First-principles data

DFT (r2SCAN) run on LaNb₂Fe₉ (R3̄m) finished: average Bader volume per La atom = 19.1 Å3, average Bader volume per Nb atom = 15.8 Å3, average Bader volume per Fe atom = 13.6 Å3
r²SCAN+rVV10 run on AgBi(IO₃)₄ (Cc) finished: average Bader volume per Ag atom = 18.1 Å3, average Bader volume per Bi atom = 16.6 Å3, average Bader volume per I atom = 16.5 Å3, average Bader volume per O atom = 14.6 Å3
DFT (r2SCAN) run on Ca2Pd4Zn5 (Fmmm) finished: average Bader volume per Ca atom = 14.3 Å3, average Bader volume per Pd atom = 22.4 Å3, average Bader volume per Zn atom = 16.6 Å3
DFT (r2SCAN) run on Nb₃Se₄ (P6₃/m) finished: average Bader volume per Nb atom = 14.4 Å3, average Bader volume per Se atom = 25.9 Å3
DFT (r2SCAN) run on Ag3Au12Sb (P4/mmm) finished: average Bader volume per Ag atom = 15.2 Å3, average Bader volume per Au atom = 18.5 Å3, average Bader volume per Sb atom = 19.3 Å3
r²SCAN+U run on KAg₂NpBr₈ (P1̄) finished: average Bader volume per K atom = 23.8 Å3, average Bader volume per Ag atom = 21.2 Å3, average Bader volume per Np atom = 19.4 Å3, average Bader volume per Br atom = 38.5 Å3
r²SCAN+U run on Ca3EuMn2O8 (P4mm) finished: average Bader volume per Ca atom = 11.8 Å3, average Bader volume per Eu atom = 15.6 Å3, average Bader volume per Mn atom = 6.5 Å3, average Bader volume per O atom = 12.9 Å3
r²SCAN+rVV10 run on SrGaAlTe₄ (P4/nbm) finished: average Bader volume per Sr atom = 21.3 Å3, average Bader volume per Ga atom = 16.4 Å3, average Bader volume per Al atom = 8.1 Å3, average Bader volume per Te atom = 45.1 Å3
DFT (r2SCAN) run on ScCuAs2 (I4/mmm) finished: average Bader volume per Sc atom = 11.1 Å3, average Bader volume per Cu atom = 12.6 Å3, average Bader volume per As atom = 22.1 Å3
DFT (r2SCAN) run on V6Ga2Al (P-1) finished: average Bader volume per V atom = 12.7 Å3, average Bader volume per Ga atom = 16.3 Å3, average Bader volume per Al atom = 14.2 Å3
DFT (r2SCAN) run on ZrCuInGa (Pmmm) finished: average Bader volume per Zr atom = 15.2 Å3, average Bader volume per Cu atom = 16.3 Å3, average Bader volume per In atom = 20.3 Å3, average Bader volume per Ga atom = 18.9 Å3
DFT (r2SCAN) run on Pd₂AlSn (P4/mmm) finished: average Bader volume per Pd atom = 20.0 Å3, average Bader volume per Al atom = 6.4 Å3, average Bader volume per Sn atom = 19.1 Å3
DFT (r2SCAN) run on Sr₂LaIr₉ (R3̄m) finished: average Bader volume per Sr atom = 16.1 Å3, average Bader volume per La atom = 19.1 Å3, average Bader volume per Ir atom = 19.1 Å3
r²SCAN+U run on ZnFe₂(PO₄)₂ (C2/c) finished: average Bader volume per Zn atom = 9.7 Å3, average Bader volume per Fe atom = 10.4 Å3, average Bader volume per P atom = 2.7 Å3, average Bader volume per O atom = 13.8 Å3
DFT (r2SCAN) run on FeCu (Cmme) finished: average Bader volume per Fe atom = 11.6 Å3, average Bader volume per Cu atom = 11.8 Å3
DFT (r2SCAN) run on VRhAs (Pnma) finished: average Bader volume per V atom = 10.9 Å3, average Bader volume per Rh atom = 16.6 Å3, average Bader volume per As atom = 16.5 Å3
DFT (r2SCAN) run on ZrCoRhSn (F4̄3m) finished: average Bader volume per Zr atom = 13.2 Å3, average Bader volume per Co atom = 14.2 Å3, average Bader volume per Rh atom = 19.8 Å3, average Bader volume per Sn atom = 18.6 Å3
r²SCAN+rVV10 run on CuSH (P2₁) finished: average Bader volume per Cu atom = 14.3 Å3, average Bader volume per H atom = 5.6 Å3, average Bader volume per S atom = 22.4 Å3
DFT (r2SCAN) run on Sc₃ZrBi₂ (P4̄m2) finished: average Bader volume per Sc atom = 14.1 Å3, average Bader volume per Zr atom = 25.1 Å3, average Bader volume per Bi atom = 39.9 Å3
r²SCAN+U run on CsAgNiF₅ (Imma) finished: average Bader volume per Cs atom = 35.4 Å3, average Bader volume per Ag atom = 17.6 Å3, average Bader volume per Ni atom = 8.6 Å3, average Bader volume per F atom = 14.5 Å3
r²SCAN+U run on Sr₂FeHfO₆ (C2/m) finished: average Bader volume per Sr atom = 15.9 Å3, average Bader volume per Fe atom = 6.8 Å3, average Bader volume per Hf atom = 9.6 Å3, average Bader volume per O atom = 12.9 Å3
DFT (r2SCAN) run on Ba₂Ag₆ZnGa (R3̄m) finished: average Bader volume per Ba atom = 30.0 Å3, average Bader volume per Ag atom = 25.4 Å3, average Bader volume per Zn atom = 18.5 Å3, average Bader volume per Ga atom = 17.8 Å3
DFT (r2SCAN) run on NiPdSn4 (P4/mmm) finished: average Bader volume per Ni atom = 15.5 Å3, average Bader volume per Pd atom = 20.7 Å3, average Bader volume per Sn atom = 23.1 Å3
DFT (r2SCAN) run on Ca₂RhIr₄B₄ (Fmmm) finished: average Bader volume per Ca atom = 12.6 Å3, average Bader volume per Rh atom = 18.2 Å3, average Bader volume per Ir atom = 18.9 Å3, average Bader volume per B atom = 8.3 Å3